First-principles data

Within DFT (r2SCAN), tetragonal Ga$_2$CuNi$_2$ (P4/mbm, no. 127) is found to have an absorption cross section per particle volume (C$_{abs}$/V) for a small sphere immersed in water, 400 to 700 nm of 15 μm²/μm³ and an absorption cross section per particle volume (C$_{abs}$/V) for a small sphere immersed in water, 700 to 1350 nm of 8.4 μm²/μm³.

Within DFT (r2SCAN), trigonal Zn$_6$Cu$_2$Ir (P$\bar{3}$m1, no. 164) is found to have an absorption cross section per particle volume (C$_{abs}$/V) for a small sphere immersed in water, 400 to 700 nm of 16 μm²/μm³ and an absorption cross section per particle volume (C$_{abs}$/V) for a small sphere immersed in water, 700 to 1350 nm of 4.3 μm²/μm³.

orthorhombic Zn$_3$AgSr (Cmcm, no. 63) was studied in DFT (r2SCAN), where its absorption cross section per particle volume (C$_{abs}$/V) for a small sphere immersed in water, 400 to 700 nm equals 24 μm²/μm³ and its absorption cross section per particle volume (C$_{abs}$/V) for a small sphere immersed in water, 700 to 1350 nm equals 3.1 μm²/μm³.

Within DFT (r2SCAN), cubic BiAg$_2$ (Fd$\bar{3}$m, no. 227) is found to have an absorption cross section per particle volume (C$_{abs}$/V) for a small sphere immersed in water, 400 to 700 nm of 13 μm²/μm³ and an absorption cross section per particle volume (C$_{abs}$/V) for a small sphere immersed in water, 700 to 1350 nm of 4.6 μm²/μm³.

Within DFT (r2SCAN), tetragonal In$_2$RhMgBa (P4/mmm, no. 123) is found to have an absorption cross section per particle volume (C$_{abs}$/V) for a small sphere immersed in water, 400 to 700 nm of 14 μm²/μm³ and an absorption cross section per particle volume (C$_{abs}$/V) for a small sphere immersed in water, 700 to 1350 nm of 5.3 μm²/μm³.

rhombohedral ZnCuRu$_2$Sc$_4$ (R$\bar{3}$m, no. 166) was studied in DFT (r2SCAN), where its absorption cross section per particle volume (C$_{abs}$/V) for a small sphere immersed in water, 400 to 700 nm equals 17 μm²/μm³ and its absorption cross section per particle volume (C$_{abs}$/V) for a small sphere immersed in water, 700 to 1350 nm equals 6.7 μm²/μm³.

tetragonal CuAgTl$_2$Se$_4$ (I$\bar{4}$, no. 82) was studied in r2SCAN+rVV10, where its absorption cross section per particle volume (C$_{abs}$/V) for a small sphere immersed in water, 400 to 700 nm equals 17 μm²/μm³ and its absorption cross section per particle volume (C$_{abs}$/V) for a small sphere immersed in water, 700 to 1350 nm equals 6.6 μm²/μm³.

Within DFT (r2SCAN), tetragonal Zr$_3$Co$_2$B$_2$N$_3$ (I4/mmm, no. 139) is found to have an absorption cross section per particle volume (C$_{abs}$/V) for a small sphere immersed in water, 400 to 700 nm of 13 μm²/μm³ and an absorption cross section per particle volume (C$_{abs}$/V) for a small sphere immersed in water, 700 to 1350 nm of 7.3 μm²/μm³.

NbPd5Al (P4/mmm) was studied in DFT (r2SCAN), where its absorption cross section per particle volume (C$_{abs}$/V) for a small sphere immersed in water, 400 to 700 nm equals 7.7 μm²/μm³ and its absorption cross section per particle volume (C$_{abs}$/V) for a small sphere immersed in water, 700 to 1350 nm equals 3.0 μm²/μm³.

tetragonal RhRu$_3$Y$_2$Si$_4$ (P$\bar{4}$m2, no. 115) was studied in DFT (r2SCAN), where its absorption cross section per particle volume (C$_{abs}$/V) for a small sphere immersed in water, 400 to 700 nm equals 19 μm²/μm³ and its absorption cross section per particle volume (C$_{abs}$/V) for a small sphere immersed in water, 700 to 1350 nm equals 7.4 μm²/μm³.

Within DFT (r2SCAN), TiCo5Ga2 (I4/mmm) is found to have an absorption cross section per particle volume (C$_{abs}$/V) for a small sphere immersed in water, 400 to 700 nm of 11 μm²/μm³ and an absorption cross section per particle volume (C$_{abs}$/V) for a small sphere immersed in water, 700 to 1350 nm of 4.8 μm²/μm³.

Within DFT (r2SCAN), NiRu3Al4 (Pmmm) is found to have an absorption cross section per particle volume (C$_{abs}$/V) for a small sphere immersed in water, 400 to 700 nm of 20 μm²/μm³ and an absorption cross section per particle volume (C$_{abs}$/V) for a small sphere immersed in water, 700 to 1350 nm of 9.2 μm²/μm³.

tetragonal Mn$_2$TiC (P4/nmm, no. 129) was studied in DFT (r2SCAN), where its absorption cross section per particle volume (C$_{abs}$/V) for a small sphere immersed in water, 400 to 700 nm equals 12 μm²/μm³ and its absorption cross section per particle volume (C$_{abs}$/V) for a small sphere immersed in water, 700 to 1350 nm equals 5.5 μm²/μm³.

Within DFT (r2SCAN), MgIn6Ga2 (Immm) is found to have an absorption cross section per particle volume (C$_{abs}$/V) for a small sphere immersed in water, 400 to 700 nm of 5.3 μm²/μm³ and an absorption cross section per particle volume (C$_{abs}$/V) for a small sphere immersed in water, 700 to 1350 nm of 1.3 μm²/μm³.

orthorhombic AlNi$_5$ (Cmmm, no. 65) was studied in DFT (r2SCAN), where its absorption cross section per particle volume (C$_{abs}$/V) for a small sphere immersed in water, 400 to 700 nm equals 16 μm²/μm³ and its absorption cross section per particle volume (C$_{abs}$/V) for a small sphere immersed in water, 700 to 1350 nm equals 3.7 μm²/μm³.

tetragonal Cd$_2$AuPtLa (I4mm, no. 107) was studied in DFT (r2SCAN), where its absorption cross section per particle volume (C$_{abs}$/V) for a small sphere immersed in water, 400 to 700 nm equals 25 μm²/μm³ and its absorption cross section per particle volume (C$_{abs}$/V) for a small sphere immersed in water, 700 to 1350 nm equals 4.7 μm²/μm³.

Within r2SCAN+U, Sr3Fe2PdO9 (P-3m1) is found to have an absorption cross section per particle volume (C$_{abs}$/V) for a small sphere immersed in water, 400 to 700 nm of 18 μm²/μm³ and an absorption cross section per particle volume (C$_{abs}$/V) for a small sphere immersed in water, 700 to 1350 nm of 13 μm²/μm³.

tetragonal AgPt$_3$Ti$_8$ (P4/mmm, no. 123) was studied in DFT (r2SCAN), where its absorption cross section per particle volume (C$_{abs}$/V) for a small sphere immersed in water, 400 to 700 nm equals 15 μm²/μm³ and its absorption cross section per particle volume (C$_{abs}$/V) for a small sphere immersed in water, 700 to 1350 nm equals 4.2 μm²/μm³.

Within DFT (r2SCAN), trigonal In$_2$PdRh$_3$Y$_2$ (P3m1, no. 156) is found to have an absorption cross section per particle volume (C$_{abs}$/V) for a small sphere immersed in water, 400 to 700 nm of 19 μm²/μm³ and an absorption cross section per particle volume (C$_{abs}$/V) for a small sphere immersed in water, 700 to 1350 nm of 5.5 μm²/μm³.

Within DFT (r2SCAN), V4W5Mo (C2/m) is found to have an absorption cross section per particle volume (C$_{abs}$/V) for a small sphere immersed in water, 400 to 700 nm of 11 μm²/μm³ and an absorption cross section per particle volume (C$_{abs}$/V) for a small sphere immersed in water, 700 to 1350 nm of 4.2 μm²/μm³.

Within DFT (r2SCAN), trigonal Cu$_2$NpLiP$_2$ (P$\bar{3}$m1, no. 164) is found to have an absorption cross section per particle volume (C$_{abs}$/V) for a small sphere immersed in water, 400 to 700 nm of 12 μm²/μm³ and an absorption cross section per particle volume (C$_{abs}$/V) for a small sphere immersed in water, 700 to 1350 nm of 4.2 μm²/μm³.

Within DFT (r2SCAN), tetragonal MoTi$_2$B$_2$ (P4/mbm, no. 127) is found to have an absorption cross section per particle volume (C$_{abs}$/V) for a small sphere immersed in water, 400 to 700 nm of 12 μm²/μm³ and an absorption cross section per particle volume (C$_{abs}$/V) for a small sphere immersed in water, 700 to 1350 nm of 5.2 μm²/μm³.

La3Ag (Imm2) was studied in DFT (r2SCAN), where its absorption cross section per particle volume (C$_{abs}$/V) for a small sphere immersed in water, 400 to 700 nm equals 19 μm²/μm³ and its absorption cross section per particle volume (C$_{abs}$/V) for a small sphere immersed in water, 700 to 1350 nm equals 3.6 μm²/μm³.

Within DFT (r2SCAN), Nb4SnGeC2 (P-6m2) is found to have an absorption cross section per particle volume (C$_{abs}$/V) for a small sphere immersed in water, 400 to 700 nm of 13 μm²/μm³ and an absorption cross section per particle volume (C$_{abs}$/V) for a small sphere immersed in water, 700 to 1350 nm of 5.2 μm²/μm³.

monoclinic La$_4$AsPS$_2$ (P2/m, no. 10) was studied in r2SCAN+rVV10, where its absorption cross section per particle volume (C$_{abs}$/V) for a small sphere immersed in water, 400 to 700 nm equals 9.2 μm²/μm³ and its absorption cross section per particle volume (C$_{abs}$/V) for a small sphere immersed in water, 700 to 1350 nm equals 25 μm²/μm³.

tetragonal InAu$_7$Ge$_2$ (I4/mmm, no. 139) was studied in DFT (r2SCAN), where its absorption cross section per particle volume (C$_{abs}$/V) for a small sphere immersed in water, 400 to 700 nm equals 21 μm²/μm³ and its absorption cross section per particle volume (C$_{abs}$/V) for a small sphere immersed in water, 700 to 1350 nm equals 2.8 μm²/μm³.

Within DFT (r2SCAN), tetragonal GaNbZr$_2$ (P4/mmm, no. 123) is found to have an absorption cross section per particle volume (C$_{abs}$/V) for a small sphere immersed in water, 400 to 700 nm of 12 μm²/μm³ and an absorption cross section per particle volume (C$_{abs}$/V) for a small sphere immersed in water, 700 to 1350 nm of 4.2 μm²/μm³.

cubic Rh$_3$Ti$_5$ (Im$\bar{3}$m, no. 229) was studied in DFT (r2SCAN), where its absorption cross section per particle volume (C$_{abs}$/V) for a small sphere immersed in water, 400 to 700 nm equals 16 μm²/μm³ and its absorption cross section per particle volume (C$_{abs}$/V) for a small sphere immersed in water, 700 to 1350 nm equals 3.3 μm²/μm³.

Within DFT (r2SCAN), tetragonal InPd$_4$Ba$_2$Ge$_3$ (P$\bar{4}$m2, no. 115) is found to have an absorption cross section per particle volume (C$_{abs}$/V) for a small sphere immersed in water, 400 to 700 nm of 32 μm²/μm³ and an absorption cross section per particle volume (C$_{abs}$/V) for a small sphere immersed in water, 700 to 1350 nm of 5.3 μm²/μm³.

MgZrPt2 (Fm-3m) was studied in DFT (r2SCAN), where its absorption cross section per particle volume (C$_{abs}$/V) for a small sphere immersed in water, 400 to 700 nm equals 26 μm²/μm³ and its absorption cross section per particle volume (C$_{abs}$/V) for a small sphere immersed in water, 700 to 1350 nm equals 4.7 μm²/μm³.

BaPtCuSb2 (P4/nmm) was studied in DFT (r2SCAN), where its absorption cross section per particle volume (C$_{abs}$/V) for a small sphere immersed in water, 400 to 700 nm equals 17 μm²/μm³ and its absorption cross section per particle volume (C$_{abs}$/V) for a small sphere immersed in water, 700 to 1350 nm equals 9.4 μm²/μm³.

SrAg2Al2 (I4/mmm) was studied in DFT (r2SCAN), where its absorption cross section per particle volume (C$_{abs}$/V) for a small sphere immersed in water, 400 to 700 nm equals 26 μm²/μm³ and its absorption cross section per particle volume (C$_{abs}$/V) for a small sphere immersed in water, 700 to 1350 nm equals 4.4 μm²/μm³.